Computed values

| crystal | system | method | remark | result | lab value |
|---|---|---|---|---|---|
| P63/mmc AgAlO2(10-10) on R-3m NaScO2(10-11) | - | r²SCAN+rVV10 with HSE06 band edges | - | Ev(film) - Ev(substrate) 0.20 eV; Ec(film) - Ec(substrate) -2.71 eV | - |
| orthorhombic perovskite-type YAlO₃(100) with a Pd(001) overlayer | - | r²SCAN+rVV10 with HSE06 band edges | - | Schottky barrier Φn 3.90 eV | - |
| crystalline TaN on top of amorphous ZrO₂, with 2 interfacial O atoms per nm² | - | DFT-r2SCAN | a learned potential made the glass | Φm,vac (separated metal slab) 5.875 eV; unrelaxed interfacial separation energy per unit area 2.741 J/m^2 | - |
| Fd-3m ZnAl2O4(100) on I41/amd Mg2NF(001) | - | r²SCAN+rVV10 | - | separation work 2.08 J/m^2; shortest film–substrate distance 1.92 Å; interfacial dipole energy 2.12 eV | - |
| chalcopyrite MgGeP₂(110) grown on fluorite CaF₂(111) | - | r²SCAN+rVV10 with HSE06 band edges | - | Ev(film) - Ev(substrate) 4.72 eV; Ec(film) - Ec(substrate) -2.68 eV | - |
| anti-PbCl2-type Cs₂S(001) grown on tetragonal SrTiN₂(001) | - | r²SCAN+rVV10 with HSE06 band edges | - | Ev(film) - Ev(substrate) -0.89 eV; Ec(film) - Ec(substrate) 0.41 eV | - |
| a-SiO₂/largely crystalline HfO₂ with a layer of (Mg,U)Ox, Mg:U = 50:50 | - | r²SCAN with HSE06's opening | a learned potential made the glass | calculated band gap Eg of the slab 2.583 eV | - |
| rutile IrO₂(100) on monoclinic AlGa₃N₄(010) [wurtzite (11-20)] | - | r²SCAN+rVV10 with HSE06 band edges | this method failed a lab check: a barrier's change between two metals on one substrate | Schottky barrier Φn 1.96 eV; Schottky barrier Φp 1.77 eV | - |
| anti-anatase-type Mo₂N(100) with a Ru(0001) overlayer | - | r²SCAN+rVV10 | this method failed its lab check | ideal work of separation (W_sep) 4.34 J/m^2; metal–substrate work of adhesion Wa (not exceeding 2σ_metal) 4.34 J/m^2; contact angle 70 ° | - |
| Pm-3m ScPd3(110) on R3m BaTiO3(11-20) | - | r²SCAN+rVV10 with HSE06 band edges | this method failed a lab check: a barrier's change between two metals on one substrate | Schottky barrier Φn 0.25 eV; Schottky barrier Φp 3.42 eV | - |
| single-layer WSi₂N₄/PdTe₂ | - | r²SCAN+rVV10 with HSE06 band edges | this method failed a lab check: a barrier's change between two contacts, against spectra | Schottky barrier Φn 1.722 eV; Schottky barrier Φp 0.972 eV | - |
| C(001) (diamond type) with a Rh(111) overlayer | - | r²SCAN+rVV10 | this method failed its lab check | ideal work of separation (W_sep) 4.01 J/m^2; metal–substrate work of adhesion Wa (not exceeding 2σ_metal) 4.01 J/m^2; contact angle 60 ° | Rh on C (graphite): work of adhesion = 3.185 J/m² (2273 K, liquid metal, carbon-free melt, non-equilibrium contact) |
| P-31m Ta2N(0001) on I4/mcm FeSn2(110) | - | r²SCAN+rVV10 | - | separation work 3.67 J/m^2; shortest film–substrate distance 2.72 Å; Φ(film) − Φ(substrate) 0.41 eV | - |
| crystalline Ir₃Ru on top of amorphous ZrO₂ | - | DFT-r2SCAN | a learned potential made the glass; this method failed its lab check | effective work function 4.885 eV | - |
| film of tetragonal Cr₅B₃(001) on tetragonal HfO₂(001) | - | r²SCAN+rVV10 | this method failed a lab check: work of separation | separation work 2.44 J/m^2 | - |
| film of trigonal MgBe₂N₂(101̄1) on orthorhombic BaSiO₃(001) | - | r²SCAN+rVV10 | - | separation work 0.82 J/m^2; shortest film–substrate distance 1.66 Å; interfacial dipole energy 1.59 eV | - |
| film of orthorhombic AlInN₂(110) [wurtzite (10-10)] on tetragonal Ga₂Te₅(100) | - | r²SCAN+rVV10 | - | separation work 0.74 J/m^2; shortest film–substrate distance 2.11 Å; interfacial dipole energy -1.43 eV | - |
| B in place of Si at the interface of Mo(110) on 4H-SiC(0001) | 1.22×10¹⁴ per cm² | DFT-HSE06 | a lone dopant may differ; an idealized interface; the same calculation in r2SCAN failed its lab check on Si and Ge | electron barrier change due to interface doping, ΦBn(doped) − ΦBn(clean) -0.15 eV | - |
| Pm-3m ErMg(111) on I4/mmm WSi2(110) | - | r²SCAN+rVV10 | - | separation work 2.82 J/m^2; shortest film–substrate distance 2.49 Å; Φ(film) − Φ(substrate) -1.52 eV | - |
| single-layer BiOCl/Ti(0001) | - | r²SCAN+rVV10 with HSE06 band edges | the sheet didn't stay whole; this method failed a lab check: a barrier's change between two contacts, against spectra | Schottky barrier Φp 1.098 eV | - |
| I-42d ZnSnP2(110) on P-4m2 Si3Ge(112) [diamond structure (110)], fit 3 | - | DFT-HSE06 | not checked against measurements | Ev(film) - Ev(substrate) -0.43 eV; Ec(film) - Ec(substrate) 0.45 eV | - |
| amorphous Ta0.6La0.4O2.1 on AlGaAs2 | - | DFT-r2SCAN | a learned potential made the glass; this method failed its lab check | insulator density 6.971 g/cm³; insulator ε∞ 3.985 | - |
| Pm-3m NbRh3(100) on Fm-3m TiC(100) | - | r²SCAN+rVV10 | - | separation work 3.81 J/m^2; shortest film–substrate distance 2.06 Å; Φ(film) − Φ(substrate) 0.28 eV | - |
| Pd2B on ZnO(10-10) | - | r²SCAN with HSE06 band edges | this method failed its lab check | Schottky barrier Φn 0.92 eV; Schottky barrier Φp 1.58 eV | - |